* polar orthorhombic (Pca21) Hf0.5Zr0.5O2 with Ba on 3.12% of the cation sites and compensating vacancies on 1.56% of the O sites, +3% biaxial strain relative to the polar phase's (001) plane, lowest-energy orientation for this phase, one Zr16Hf15BaO63 SQS cell: r2SCAN+rVV10 effective coordination number of O 3.2, average bond length of O 2.142 Å
* pristine (-111) facet of m-ZrO2, Si atom (bonded to 3 H and N; one of 2 alike) of intact adsorbed trisilylamine, θ = 0.75 nm⁻²: HSE06 ΔSCF on r2SCAN+rVV10 geometries (remark: its lab check passed, but had no case like this; at best metastable, as a reacted form is lower) Si 2p3/2 core ionization energy (relative to the vacuum level of the surface with no adsorbate, calibrated using one experimental peak) 105.95 eV
* Mo3Al [Pm-3n], Ca on Mo's site: optB86b-vdW on r2SCAN geometries (remark: not checked against measurements) Ca impurity formation energy, referenced to bulk Ca and bulk Mo 3.06 eV
* am-Ga2O3, O atom (bonded to 3 Ga; 3.35 Å from the defect) at an O vacancy (charge 0; the missing O was bonded to 3 Ga; nearest metals Ga at 1.4 Å, Ga at 1.5 Å, Ga at 2.8 Å, Ga at 3.2 Å and Ga at 3.3 Å): HSE06 on r2SCAN geometries (remark: such values missed their lab check; a learned potential made the glass) ¹⁷O quadrupolar coupling constant C_Q 4.36 MHz
* amorphous gallium zinc oxide with an atomic Ga:Zn ratio of 5:1, O atom (bonded to 2 Ga and 1 Zn; 2.47 Å from the defect) at an O vacancy holding one H (charge -1; as H on metal; the missing O was bonded to 2 Ga and 1 Zn; nearest metals Ga at 1.6 Å, Ga at 1.6 Å, Zn at 2.3 Å, Ga at 2.9 Å and Ga at 3.1 Å): LAK on r2SCAN geometries (remark: such values missed their lab check; a learned potential made the glass; metals trap two of the electrons) ¹⁷O quadrupolar coupling constant C_Q 5.35 MHz
* amorphous SiOₓ with x = 1.75 (modelled as Si40O70), reaction Si-Si + NH3 → Si-NH2 + H-Si of one molecule with one Si-Si bond, at one 2.3 Å bond picked for a low product, with the attacked Si bonded to 3 O and 1 Si, and the leaving Si to 3 O and 1 Si at angles of 110°, 110° and 111° to the bond: PBE0-D3(BJ) on r2SCAN+rVV10 geometries (remark: barely checked against measurements; the glass is a bond-switching model; other bonds change too; probably about 0.2 eV too low, to judge by coupled cluster on molecules) ETS (vs. free gas + empty glass) 2.34 eV, activation energy Ea from the lowest-energy pre-reaction state at the bond 2.43 eV
* SiH2I2 on nickel-terminated δ-Ni2Si(100) (axes b < a < c) with a pre-existing CO coverage of 5.7 per nm², lateral cell area: 1.05 nm²: r2SCAN+rVV10//rev-vdW-DF2 (remark: the same calculation in rev-vdW-DF2 missed its lab check on clean surfaces; the layer rearranges into a higher form than its reference, and a lower one may exist; it may split as it lands; an adsorbate has partly split; an adsorbed state may be short-lived) coverage-induced change in adsorption energy from the clean surface (positive if weaker) 0.94 eV
* perovskite SrTiO3:Ba,Hf (2 Ba_Sr + 2 Hf_Ti per 8 f.u.), single special quasi-random cell, stress-free bulk, Cc: r2SCAN+rVV10 (remark: not checked against measurements) normalised weight w_O at the valence band edge 0.98, fractional contribution of titanium to the conduction band edge 0.88, fractional contribution of oxygen to the conduction band edge 0.09
* amorphous 1:3:2 indium-gallium-zinc oxide, O atom (of a hydroxyl; neighbours Zn at 1.95 Å (which has 5 O), In at 2.10 Å (6 O); H at 0.983 Å; 0.98 Å from the defect) at interstitial H (charge +1; as a hydroxyl; nearest metals Zn at 2.3 Å, In at 2.6 Å, Ga at 2.8 Å, Zn at 2.9 Å and Ga at 2.9 Å): HSE06 on r2SCAN geometries (remark: such values missed their lab check; a learned potential made the glass; includes a lasting rearrangement of the glass; the sign means little, as η is near 1) ¹⁷O quadrupolar coupling constant C_Q 6.16 MHz, asymmetry parameter η of the electric field gradient tensor 0.80
* low-density non-crystalline InGaZnO4 (mass density 5.24 g/cm³), O atom (neighbours Zn at 1.89 Å (which has 3 O), In at 2.11 Å (5 O), In at 2.17 Å (5 O); 2.7 Å from the defect) at an O vacancy (charge 0; the missing O was bonded to 2 Ga and 1 Zn; nearest metals Ga at 1.4 Å, Ga at 1.6 Å, Zn at 2.2 Å, Ga at 3.3 Å and In at 3.3 Å): r2SCAN with a full core hole (remark: such values missed their lab check; a learned potential made the glass) O K-edge onset energy relative to that of the same atom in the defect-free cell 0.06 eV, centre-of-gravity shift of the O K-edge absorption spectrum with respect to the same atom in the defect-free cell -0.09 eV
* a single Zn adatom at a B step (with a triangular microfacet) of Ir(111): r2SCAN+rVV10 (remark: the program warned about an electronic state) nearest-neighbour distance to Ir at the foot of the step 2.53 Å, net Bader charge at the bottom of the step 0.47 e, magnitude of the Hirshfeld spin moment at the step's foot 0.00 μB
* hexagonal GaN, rhodium dopant on a gallium site (Rh_Ga), charge -1, spin 3/2, about C3v symmetry, nucleus: Ga with 4 N at 1.93 to 1.95 Å, 6.38 Å from the atom with the most spin, mean of 6 alike: r2SCAN on HSE06 geometries (remark: the sign means little, as η is near 1) ⁶⁹Ga quadrupolar coupling constant CQ -3.81 MHz
* O vacancy in the vicinity of the a-SiO2/a-ZrO2 interface, 4.7 Å from interface 2 on the amorphous ZrO2 side, bonded to 2 Zr atoms, EF at the valence-band top of amorphous ZrO2, relative to molecular O2: r²SCAN (remark: one site in one model; not checked against measurements) E^f (q = +1) 3.01 eV, E^f (q = 0) 6.53 eV
* alpha-As2Se3, rhodium dopant on an arsenic site (Rh_As), 4e site, 3-fold Se coordination, ⟨d⟩ = 2.42 Å: DD-RSH-CAM no-phonon line energy for hole trapping by the defect in charge state -1 1.45 eV, lattice relaxation energy for hole capture by the -1 charge state 0.39 eV, mean energy of the phonons coupled to hole capture by a centre of charge -1 22 meV, lower-bound estimate of the Huang–Rhys parameter S for hole trapping in charge state -1 17.6, classical activation energy for non-radiative capture of a hole by the defect with charge -1 0.73 eV, luminescence band maximum for radiative capture of a hole by the defect with charge -1 1.07 eV
* 4-layer stack of BN in Ab Ba Ac Ca stacking, stacking sequence read from the bottom up, capital letters denote anions: optB86b-vdW (remark: not checked against measurements; this method probably binds layers somewhat too strongly) layer-layer binding energy per vdW interface 25.22 meV Å⁻²
* an O vacancy near the interface of Al2O3 on GaN(0001), 2.9 Å into the amorphous Al2O3 from interface 2, the N face, (000-1), of GaN against Al2O3, total charge +1, reaction: H in the O vacancy → the vacancy + H on a nearby anion: r2SCAN + harmonic transition-state theory (remark: one path at one site in one model; only H's modes are counted; no tunnelling; not checked against measurements) factor by which the forward reaction is faster with hydrogen than with deuterium at 125 °C 2.1, factor by which the forward reaction is faster with hydrogen than with deuterium at 400 °C 1.7
* 6-fold site of α-AlF3(01-12), ligand transfer F* + Al(CH3)3 → CH3* + AlF(CH3)2, which hands CH3 to a top Al atom (originally bonded to 6 F; already with 1 CH3 in place of as many F), A = 1.92 nm² per surface cell: rev-vdW-DF2//r2SCAN+rVV10 (remark: not checked against measurements; the ligand ends on another atom) reaction energy from the separated reactants to the separated products 0.67 eV
* bare Co(0001), W atom (in Cl4W; bonded to 4 Cl, and to 5 Co of the surface) of reacted WCl6 (split into Cl4W (on Co) and 2 × Cl (on Co)), coverage 1.19 per nm²: PBEsol ΔSCF on r2SCAN+rVV10 geometries (remark: its lab check passed, but had no case like this; its calibration, in a metal, may not carry over; other products may be lower; about the mean of a spin-split line; less sure for a transition metal in a compound) BE(W 4f7/2) relative to the Fermi edge with single-line experimental calibration 32.09 eV
* α-cristobalite SiO2(101) with 4.9 single silanols per nm², band of the antisymmetric Si-Cl stretch of Cl bonded to Si (mixed with the skeletal bend at Si bonded to three Cl and O; 3 modes per cell) at the reacting site after the step Hf-O-H* + SiCl4 → Hf-O-SiCl3* + HCl (earlier: HfCl4 binds at O-H and loses Cl as HCl, then H2O replaces the grafted group's Cl with OH, releasing HCl (three times)), 1.6 nm² cell: r2SCAN+rVV10 (remark: such values missed their lab check in r2SCAN+rVV10; the product may have lower forms) mean harmonic wavenumber weighted by IR intensity 609 cm-1, harmonic vibrational frequency upon H-to-D isotopic substitution 568 cm-1
* tetragonal HfSiO4 [I41/amd], nitrogen-titanium pair (N_O–Ti_Hf), charge -1, atom: Hf with 7 O at 2.10 to 2.30 Å and 1 N at 2.25 Å, 2.2 Å from the defect: HSE06 ΔSCF on r2SCAN geometries (remark: such values missed their lab check, which had only other elements; the frozen core may make Hf's shifts 10 to 20% too large) Hf 4f core-level shift (CLS) referenced to the ideal bulk crystal -0.62 eV
* zinc-blende SiC, phosphorus-hydrogen pair (P_Si–H_i), 3C polytype, charge +1, spin 1/2, about C3v symmetry, nucleus: H with 1 C at 1.09 Å and 1 P at 1.72 Å, part of the defect, 1.72 Å from the atom with the most spin: HSE (remark: this charge is never the stable one) isotropic hyperfine constant a of the ¹H nucleus -16.5 MHz, ¹H anisotropic hyperfine constant b (A∥ = a + 2b) 14.5 MHz, integrated spin magnetization in the atom's Voronoi volume 0.043 electrons, integrated s spin density inside the atomic PAW sphere -0.004 electrons, p-orbital spin population in the atom's PAW sphere 0.008 electrons
* (110) face of In0.5Ga0.5As with no preadsorbed species, etch step *Ga + *AsH2 + HF(g) → *Ga-F + AsH3(g) (HF turning AsH2 into AsH3, with its F going to Ga; once the site has reacted with 2 HF), 1.46 nm² slab model: r2SCAN+rVV10 (remark: its k-points omit Γ, so the gap may be too wide; the alloy is an ordered stand-in; the saddle covers only a later part of the step) calculated Eg of the thin slab at the TS, surface states included 1.69 eV
* the gas-phase protolysis W(OH)2Cl4 + H2O → W(OH)3Cl3 + HCl: transition-state theory with Eckart tunneling on PW6B95-D3(BJ)//ωB97X-D3(BJ) (remark: the same calculation in ωB97M-V missed its lab check on rates) log10 k at 100 °C (high-pressure limit, k in cm³ molecule⁻¹ s⁻¹) -24.0, log10 k at 200 °C (high-pressure limit, k in cm³ molecule⁻¹ s⁻¹) -21.8, log10 k at 300 °C (high-pressure limit, k in cm³ molecule⁻¹ s⁻¹) -20.4, log10 k at 400 °C (high-pressure limit, k in cm³ molecule⁻¹ s⁻¹) -19.4
* ZrSi2 [Cmcm], Pt on Si's site, the lowest of the inequivalent sites: optB86b-vdW on r2SCAN geometries (remark: not checked against measurements) Pt impurity formation energy, referenced to bulk Pt and bulk Si -0.91 eV
* MgO [Fm-3m], Ti on Mg's site next to a vacancy of Mg, charge +1, spin 1/2, about Cs symmetry, nucleus: Ti with 6 O at 1.87 to 2.11 Å, part of the defect, 4.57 Å from the atom with the most spin: HSE (remark: transition-metal guests' couplings missed their lab check; HSE06, which gave the structure, may spread the hole too far) isotropic HFCC of titanium-47 -0.02 MHz, A_dip(⁴⁷Ti) (A∥ = A_iso + 2A_dip) -0.04 MHz
* nonpolar orthorhombic Pbcn Hf0.5Zr0.5O2 co-doped with 3.12% Y on the cation sublattice and 1.56% H on the anion sublattice, zero stress, one Zr16Hf15YO63H special quasirandom structure (SQS): r2SCAN+rVV10 (remark: not checked against measurements) shortest pseudocubic lattice parameter 4.982 Å, intermediate pseudo-cubic cell parameter 5.196 Å, longest pseudocubic lattice parameter 5.657 Å
* SiO2/Si0.75Ge0.25(001) strained to Si, Si atom (bonded to 3 Si at 2.34 to 2.35 Å and 1 Ge at 2.41 Å; 2.4 Å from the defect's centre; 7.5 Å into the Si0.75Ge0.25 from the interface) at interstitial H (charge -1; 8.7 Å into the Si0.75Ge0.25 from the interface) in a stack: r2SCAN ΔSCF on HSE06 geometries (remark: atoms' shifts narrowly missed their lab check; one small model of the interface; the alloy is an ordered stand-in; the frozen core made Si's shifts 12% too large in test molecules) EB(Si 2p, with defect) − EB(Si 2p, same atom without defect) -0.40 eV
* amorphous 1:2:1 indium-gallium-zinc oxide, O atom (bonded to 2 Ga and 1 Zn; 2.80 Å from the defect) at an O vacancy with one H 3.9 Å away (charge -1; as H on metal; the missing O was bonded to 2 Ga and 1 Zn; the metals nearest to the vacant site are Ga at 1.3 Å, Ga at 2.1 Å, In at 2.1 Å, Ga at 3.3 Å and Ga at 3.4 Å): HSE06 on r2SCAN geometries (remark: such values missed their lab check; a learned potential made the glass; metals trap two of the electrons, and in HSE06 such forms are almost never as stable as charge +1) ¹⁷O quadrupolar coupling constant C_Q 5.86 MHz
* amorphous indium zinc oxide with an atomic In:Zn ratio of 5:1, O atom (neighbours Zn at 2.11 Å (which has 5 O), Zn at 2.16 Å (4 O), In at 2.17 Å (5 O), In at 2.18 Å (3 O); 2.62 Å from the defect) at an O vacancy (charge 0; the missing O was bonded to 2 In and 1 Zn; nearest metals In at 1.2 Å, In at 2.1 Å, Zn at 2.2 Å, Zn at 3.1 Å and In at 3.4 Å): LAK on r2SCAN geometries (remark: such values missed their lab check; a learned potential made the glass) ¹⁷O quadrupolar coupling constant C_Q -4.40 MHz, asymmetry parameter η of the electric field gradient tensor 0.03
* Mo at the Ir(111)/TiN(111) coincidence interface with Ti-terminated TiN, 1 solute per 1.02 nm², 16:13 surface unit cell match, twist angle 13.9°, TiN strain 0.8% and 0.8%: r²SCAN (remark: this method missed its lab check; an idealized interface, with no sites tried inside the TiN; the conductor would break within itself first) solute-induced change in the work of separation per solute atom in the Rice-Wang model, solute on the Ir side after fracture (negative = embrittling) -0.48 eV, areal change in interface separation energy caused by the solute, solute left on the Ir surface -0.08 J m⁻²
* the reaction RuOF4* → RuOF3* + F* on Ru(0001) precovered with 7.9 NH per nm², 1.02 nm² cell: r2SCAN+rVV10//rev-vdW-DF2 (remark: the same calculation in rev-vdW-DF2 missed its lab check on clean surfaces' barriers; the layer rearranges into a higher form than its reference, and a lower one may exist; the barrier may be too high, as the path starts above the reactants' lowest state) activation barrier relative to the adsorbed reactant 0.95 eV
* bare Ni(111), ordered monolayer of the alcohol C8H18O (R-OH → RO* + ½ H2, R = octyl), 3.85 molecules per nm², 1 per cell: BEEF-vdW on rev-vdW-DF2 geometries (remark: this kind of calculation missed its lab check; such changes were mostly too negative) work function change upon coating -1.77 eV